Simulation summary

Calculations on Ca2TiPbO6 in P4/mmm with DFT-PBEsol yield a heat of formation of -2.33 eV/atom.

With DFT (LDA), we obtain for Co2NiSi6 in P-3m1 (at 8 GPa) an electronic DOS in a window of about ±0.2 eV centered on the Fermi energy of 0.208 states/eV per atom.

Calculations on ordered RuGe$_{0.5}$Si$_{0.5}$ in P2$_{1}$ (-3% biaxial strain in the (001) plane) with SevenNet-l3i5+D3(BJ) (machine-learned potential) yield an energy relative to the unstrained structure of 11.97 meV/atom and an average of the two in-plane principal stresses (tension taken as positive) of -5.404 GPa.

Calculations on Ga$_{2}$NAs in R3m with DFT (LDA) yield an electronic DOS in a window of about ±0.2 eV centered on the Fermi energy of 0.171 states/eV per atom and a ⟨v$_{F}$⟩ of 4.840 10⁵ m/s.

With PBE+D3(BJ), we obtain for Sb$_{2}$Se$_{2}$Te in R$\bar{3}$m (-1.5% uniaxial strain along [1-100], other dimensions held) a frequency of the lowest Γ-point optical mode (negative values denote imaginary frequencies) of 58.78 cm-1.

With Stillinger-Weber (force field), we obtain for Zn$_{3}$S$_{2}$Se in C222 (-2.4% uniaxial strain along [010]) (remark: doubtful: it relaxed to a cell whose proportions differ from the given one's by over 8%) an energy relative to the unstrained structure of 1.745 meV/atom and a uniaxial normal stress (compression negative) of -1.355 GPa.

Calculations on CdZnSe2 in R3m (+1.5% biaxial strain in the (0001) plane) with Stillinger-Weber (force field) yield an average volume per atom of 25.6 A^3/atom.

Calculations on WMoS$_{3}$Se in P3m1 (-3% biaxial strain in the (0001) plane) with GFN1-xTB (tight binding) yield an energy relative to the unstrained structure of 21.50 meV/atom and an average of the two in-plane principal stresses (tension taken as positive) of -6.818 GPa.

Calculations on GePbC2 in P-6m2 with r2SCAN+rVV10 (remark: doubtful) yield a harmonic mean of the directional hole effective masses of 0.134 m0.

With PET-OMat-S (machine-learned potential), we obtain for Ti$_{2}$MoVSi$_{4}$ in Pmm2 a heat of formation of -0.39 eV/atom.

Calculations on In$_{5}$NP$_{2}$As$_{2}$ in R3m with PET-MAD-S 1.6 (machine-learned potential) yield a bulk modulus K of 67 GPa.

Calculations on MgCd$_{2}$Zn$_{3}$O$_{6}$ in P3m1 (+2% biaxial strain in the (0001) plane) with PBE+D3(BJ) (remark: doubtful: the gap is so narrow that the bands may be inverted) yield a harmonic mean of the directional hole effective masses of 0.507 m0.